Calculated properties

With r²SCAN, we obtain for Cd₃Hg₂S₅ [Imm2] a harmonic mean of the directional hole effective masses of 0.244 m0.
With r²SCAN, we obtain for SnHg3Se4 [Pmn21] (remark: doubtful) a harmonic mean of the directional hole effective masses of 0.670 m0.
Calculations on an atomically thin sheet of PbSnTe₂ [Amm2] (number of layers: 1) with r2SCAN+rVV10 yield a harmonic mean of the directional hole effective masses of 0.094 m0.
Calculations on CuGeNO [Pmc2₁] with rev-vdW-DF2 (remark: doubtful) yield a harmonic mean of the directional hole effective masses of 1.055 m0.
Calculations on Zn₂Si₂PSbAs₂ [C2] with PBEsol yield a harmonic mean of the directional hole effective masses of 0.152 m0, a Hill-averaged shear modulus G_H of 42.66 GPa, a VRH-averaged elastic modulus E of 107.2 GPa, a highest Γ-point phonon frequency of the simulation cell of 449.0 cm^-1, a mixing enthalpy with respect to C2 Zn₂Si₂PAs₃ and C2 Zn₂Si₂PSb₃ of 8.899 meV atom⁻¹ and a ν (Hill average) of 0.256.
Calculations on Sn₂SSe₃ [P1̄] with r2SCAN+D3(BJ) (remark: doubtful) yield a harmonic mean of the directional hole effective masses of 1.150 m0.
Calculations on Ba₂Sr₄N₃H₃ [C2/m] with r²SCAN (remark: doubtful) yield a harmonic mean of the directional hole effective masses of 1.905 m0.
Calculations on CsTaCl6 [C2/m] with PBEsol (remark: doubtful) yield a harmonic mean of the directional hole effective masses of 3.835 m0.
Calculations on InGa₂P₂Sb [Imm2] with HLE16 (remark: doubtful) yield a harmonic mean of the directional hole effective masses of 0.392 m0.
Calculations on AgAlSTe [Cc] with PBEsol yield a harmonic mean of the directional hole effective masses of 0.315 m0, a Hill-averaged shear modulus G_H of 19.23 GPa, a VRH-averaged elastic modulus E of 52.10 GPa, a highest Γ-point phonon frequency of the simulation cell of 415.0 cm^-1, a ν (Hill average) of 0.355 and a polycrystalline longitudinal sound velocity of 4.170 km/s.
Calculations on Ca₃Y₃P₃Te₂S [Cm] with MGGAC yield a harmonic mean of the directional hole effective masses of 0.493 m0.
Calculations on an atomically thin sheet of GaAlSeS [P3m1] (2 monolayers) with r2SCAN+D3(BJ) yield a harmonic mean of the directional hole effective masses of 4.076 m0.
Calculations on InSb₃S₂Te₄ [P1] with OFR2 (remark: doubtful) yield a harmonic mean of the directional hole effective masses of 0.296 m0.
With TASK, we obtain for SrPdF6 [R-3m] (remark: doubtful) a harmonic mean of the directional hole effective masses of 4.801 m0.
Calculations on CuTa₂O₆ [Imm2] with PBEsol yield a harmonic mean of the directional hole effective masses of 2.055 m0, a Hill-averaged shear modulus G_H of 87.83 GPa, a VRH-averaged elastic modulus E of 224.6 GPa, a maximum local spin moment of 0.577 μ_B, a ν (Hill average) of 0.279 and a polycrystalline longitudinal sound velocity of 5.977 km/s.
Calculations on SnSi₃Ge₄C₈ [Fmm2] with r²SCAN yield a harmonic mean of the directional hole effective masses of 0.422 m0 and a mixing enthalpy with respect to P4̄m2 SiGeC₂ and P4̄m2 SnGeC₂ of 13.97 meV atom⁻¹.
With PBEsol, we obtain for AgCd₂AlS₄ [Ama2] a harmonic mean of the directional hole effective masses of 0.388 m0.
With r²SCAN, we obtain for Cd₄MgZn₃O₈ [P1] a harmonic mean of the directional hole effective masses of 0.414 m0 and a mixing enthalpy with respect to Cm CdZnO₂ and Cm CdMgO₂ of -0.836 meV atom⁻¹.
With TASK, we obtain for K2Sc2TeSeS2 [Cm] a harmonic mean of the directional hole effective masses of 0.448 m0.
Calculations on LuGaO₃ [R3̄c] with r2SCAN+D3(BJ)-ATM yield a harmonic mean of the directional hole effective masses of 1.444 m0 and a highest Γ-point phonon frequency of the simulation cell of 737.7 cm^-1.
Calculations on Na₄Se₃S [P3m1] with PBEsol (remark: doubtful) yield a harmonic mean of the directional hole effective masses of 0.548 m0.
With vdW-DF, we obtain for RbAg2AuSe2 [C2/m] (remark: doubtful: it relaxed to a cell whose proportions differ from the given one's by over 8%) a harmonic mean of the directional hole effective masses of 0.620 m0, a Hill-averaged shear modulus G_H of 9.44 GPa, a VRH-averaged elastic modulus E of 24.20 GPa, a highest Γ-point phonon frequency of the simulation cell of 241.7 cm^-1, a mixing enthalpy with respect to P3̄m1 RbAg₃Se₂ and P3̄m1 RbAu₃Se₂ of -14.33 meV atom⁻¹ and a ν (Hill average) of 0.282.
Calculations on Cu₂AgTaSSe₃ [Cm] with PBEsol yield a harmonic mean of the directional hole effective masses of 0.624 m0, a Hill-averaged shear modulus G_H of 20.05 GPa, a VRH-averaged elastic modulus E of 50.53 GPa, a highest Γ-point phonon frequency of the simulation cell of 394.1 cm^-1, a mixing enthalpy with respect to R3m Ag₃TaSSe₃ and R3m Cu₃TaSSe₃ of -6.759 meV atom⁻¹ and a ν (Hill average) of 0.260.
Calculations on RbSc₅Te₄Se₄ [Cm] with PBEsol yield a harmonic mean of the directional hole effective masses of 0.243 m0 and a mixing enthalpy with respect to C2/m RbSc₅Te₈ and C2/m RbSc₅Se₈ of 11.66 meV atom⁻¹.